With HSE06, we obtain for a Si atom (bonded to 4 O at 1.57 to 1.74 Å; 2.3 Å from the defect's centre; 2.3 Å into the amorphous SiO2 from the interface) at interstitial H (charge +1; 1.2 Å into the amorphous SiO2 from the interface) in a stack of SiO<sub>2</sub>/Si(110) (remark: one small model of the interface) an intrinsic-atomic-orbital (IAO) charge of Si (ground state) of 1.84 e.
With HSE06, we obtain for a Si atom (bonded to 3 O at 1.64 to 1.65 Å and 1 Si at 2.42 Å; 1.4 Å from the defect's centre; 5.1 Å into the amorphous SiO2 from the interface at the Ga face (0001) of GaN) at an O vacancy (charge 0; 4.4 Å into the amorphous SiO2 from the interface at the Ga face (0001) of GaN) in a stack of SiO<sub>2</sub>/GaN (polar faces) (remark: one small model of the interface) an intrinsic-atomic-orbital (IAO) charge of Si (ground state) of 1.37 e.